Simulation summary

At the HSE06@PBE level, trigonal Cd6SeTe5 (space group P31m) (ε_biax = +2.4% in the (0001) plane) shows a calculated lowest direct bandgap of 1.110 eV.

At the PBEsol level, rhombohedral BaCdSe2 (space group R-3m) (external pressure of 6 GPa) shows a calculated lowest direct bandgap of 1.288 eV.

At the LDA level, rhombohedral Li2O6TaV (space group R3) shows a calculated lowest direct bandgap of 2.855 eV.

At the HSE06 level, a two-dimensional crystal of S2W (lattice fixed to that of WSe2) shows a calculated lowest direct bandgap of 1.755 eV.